{"formula": "chlorine-doped cubic-phase SrTiO3 (Pm-3m) (Cl on 1.23% of O sites, 6.2×10²⁰ Cl atoms per cm³)", "case": "periodic array of neutral dopants, at the undoped r2SCAN lattice, no spin-orbit coupling", "xc": "DFT-r2SCAN", "remark": "not checked against measurements; forms that distort the whole host were lower", "Fermi energy measured from the bottom of the conduction band for rigid filling of the undoped host bands with as many electrons [eV]": 0.112, "density of states at E_F with the host bands unperturbed and E_F shifted to give the same electron concentration [per eV per cm³]": 9.3e+21}
{"formula": "MoS2 (2H polytype, P63/mmc) containing 7.7×10²⁰ Re atoms per cm³ on 4.17% of its Mo lattice sites", "case": "bulk layered crystal, periodic array of neutral dopants, at the undoped r2SCAN+rVV10 lattice, no spin-orbit coupling", "xc": "r2SCAN on r2SCAN+rVV10 geometries", "remark": "not checked against measurements; the sampled k-points may miss some valleys", "height of the Fermi level above the conduction band bottom in the undoped crystal with the same free-electron density and a uniform neutralising background [eV]": 0.106}
{"formula": "BP (F-43m) with a substitutional tellurium concentration of 1.3×10²¹ cm⁻³ (3.12% of the phosphorus sublattice)", "case": "periodic array of neutral dopants, at the undoped r2SCAN lattice, no spin-orbit coupling", "xc": "HSE06 on r2SCAN geometries", "remark": "not checked against measurements", "Fermi energy measured from the bottom of the conduction band for rigid filling of the undoped host bands with as many electrons [eV]": 0.310, "density of states at E_F with the host bands unperturbed and E_F shifted to give the same electron concentration [per eV per cm³]": 6.9e+21}
{"formula": "germanium-doped cubic BN (space group F-43m), 6.25% B-site substitution, 5.3×10²¹ cm⁻³", "case": "periodic array of neutral dopants, at the undoped r2SCAN lattice, no spin-orbit coupling", "xc": "DFT-r2SCAN", "remark": "not checked against measurements; the Fermi level is uncertain", "E_F − E_C [eV]": 1.144}
{"formula": "MgZnO2 (Pmc21) with H on 1.56% of the O sites (6.6×10²⁰ cm⁻³)", "case": "ordered alloy, periodic array of neutral dopants, site beside 2 Mg and 2 Zn, at the undoped r2SCAN lattice, site symmetry m, no spin-orbit coupling", "xc": "DFT-r2SCAN", "remark": "not checked against measurements; another form is close in energy, and other methods may prefer it", "Fermi energy measured from the bottom of the conduction band for rigid filling of the undoped host bands with as many electrons [eV]": 0.752, "density of states at E_F with the host bands unperturbed and E_F shifted to give the same electron concentration [per eV per cm³]": 1.6e+21}
{"formula": "MgZnO2 (Pmc2₁) containing 6.6×10²⁰ cm⁻³ Al dopants on Zn sites (Al occupancy of 3.12% of the Zn sites)", "case": "ordered alloy, periodic array of neutral dopants, at the undoped r2SCAN lattice, no spin-orbit coupling", "xc": "TASK on r2SCAN geometries", "remark": "not checked against measurements", "E_F − E_C [eV]": 0.687}
{"formula": "2H-CdS (P6₃mc) with Cl substituting for 2.78% of the S, 5.5×10²⁰ cm⁻³", "case": "periodic array of neutral dopants, at the undoped r2SCAN+rVV10 lattice, no spin-orbit coupling", "xc": "TASK on r2SCAN geometries", "remark": "not checked against measurements", "height of the Fermi level above the conduction band bottom in the undoped crystal with the same free-electron density and a uniform neutralising background [eV]": 0.829}
{"formula": "ZnTe (F-43m) with Al on 3.12% of the Zn sites (5.6×10²⁰ cm⁻³)", "case": "periodic array of neutral dopants, at the undoped r2SCAN+rVV10 lattice, no spin-orbit coupling", "xc": "HSE06 on r2SCAN geometries", "remark": "not checked against measurements", "Fermi energy measured from the bottom of the conduction band for rigid filling of the undoped host bands with as many electrons [eV]": 0.616, "density of states at E_F with the host bands unperturbed and E_F shifted to give the same electron concentration [per eV per cm³]": 3.4e+21}
{"formula": "γ-polytype InSe (R3m) where Si occupies 2% of the In sites, dopant density 3.4 × 10²⁰ cm⁻³", "case": "bulk layered crystal, periodic array of neutral dopants, site beside 3 Se and 1 In (in its layer's lower half, along z), at the undoped r2SCAN+rVV10 lattice, site symmetry 3m, no spin-orbit coupling", "xc": "r2SCAN on r2SCAN+rVV10 geometries", "remark": "not checked against measurements; another form is close in energy, and other methods may prefer it; the sampled k-points may miss some valleys", "height of the Fermi level above the conduction band bottom in the undoped crystal with the same free-electron density and a uniform neutralising background [eV]": 0.724}
{"formula": "GaAlAs2 (P-4m2) with Si on 6.25% of the Ga sites (6.8×10²⁰ cm⁻³)", "case": "ordered alloy, periodic array of neutral dopants, at the undoped r2SCAN lattice, no spin-orbit coupling", "xc": "DFT-r2SCAN", "remark": "not checked against measurements; the sampled k-points may miss some valleys", "height of the Fermi level above the conduction band bottom in the undoped crystal with the same free-electron density and a uniform neutralising background [eV]": 0.434}
{"formula": "BP (F-43m) with a substitutional sulfur concentration of 2.7×10²¹ cm⁻³ (6.25% of the phosphorus sublattice)", "case": "periodic array of neutral dopants, at the undoped r2SCAN lattice, no spin-orbit coupling", "xc": "TASK on r2SCAN geometries", "remark": "not checked against measurements", "height of the Fermi level above the conduction band bottom in the undoped crystal with the same free-electron density and a uniform neutralising background [eV]": 0.500}
{"formula": "InN:Se (P6₃mc) with [Se] = 8.9×10²⁰ cm⁻³ (2.78% of N sites)", "case": "periodic array of neutral dopants, at the undoped r2SCAN lattice, no spin-orbit coupling", "xc": "DFT-r2SCAN", "remark": "not checked against measurements", "height of the Fermi level above the conduction band bottom in the undoped crystal with the same free-electron density and a uniform neutralising background [eV]": 1.585}
{"formula": "InGaZnO4 (R3m) containing 1.4×10²¹ cm⁻³ of La_Zn defects (11.1% of Zn sites)", "case": "crystal with Ga and Zn in separate layers, periodic array of neutral dopants, at the undoped r2SCAN lattice, no spin-orbit coupling", "xc": "HSE06 on r2SCAN geometries", "remark": "not checked against measurements", "height of the Fermi level above the conduction band bottom in the undoped crystal with the same free-electron density and a uniform neutralising background [eV]": 1.374}
{"formula": "hafnium-doped Ga2O3 in the α (R-3c) phase (Hf on 3.12% of Ga sites, 1.3×10²¹ Hf atoms per cm³)", "case": "periodic array of neutral dopants, at the undoped r2SCAN lattice, no spin-orbit coupling", "xc": "HSE06 on r2SCAN geometries", "remark": "not checked against measurements", "E_F − E_C [eV]": 1.297}
{"formula": "bulk InSb (F-43m) in which 6.25% of the antimony sites are occupied by sulfur (impurity density 9.0×10²⁰ cm⁻³)", "case": "periodic array of neutral dopants, at the undoped r2SCAN+rVV10 lattice, no spin-orbit coupling", "xc": "TASK on r2SCAN geometries", "remark": "not checked against measurements; the sampled k-points may miss some valleys", "height of the Fermi level above the conduction band bottom in the undoped crystal with the same free-electron density and a uniform neutralising background [eV]": 1.116}
{"formula": "BP (F-43m) with a substitutional germanium concentration of 2.7×10²¹ cm⁻³ (6.25% of the boron sublattice)", "case": "periodic array of neutral dopants, at the undoped r2SCAN lattice, no spin-orbit coupling", "xc": "DFT-r2SCAN", "remark": "not checked against measurements", "height of the Fermi level above the conduction band bottom in the undoped crystal with the same free-electron density and a uniform neutralising background [eV]": 0.469}